Calculated properties

## CrMn2Ni [Fm-3m]
r2SCAN results
remark: doubtful: the run may have ended in a false, metastable or unconverged electronic or spin state
density of states within about 0.2 eV of the Fermi level: 0.445 states/eV per atom
spin polarisation near the Fermi level: 75.34 %
largest spin moment on one atom: 3.907 μB

## NpOs2Si2 [I4/mmm], (100) surface, 4.1 Å film
LDA results
density of states within about 0.2 eV of the Fermi level: 1.904 states/eV per atom
spin polarisation near the Fermi level: 70.75 %
largest spin moment on one atom: 2.536 μB

## Sc3Ta2NbC6 [C2/m], (010) surface, 4.8 Å film
PBEsol results
density of states within about 0.2 eV of the Fermi level: 0.466 states/eV per atom

## Cu2GaTi3(110) [P4/mmm], 7.9 Å thick layer
HSE12s results
density of states within about 0.2 eV of the Fermi level: 0.854 states/eV per atom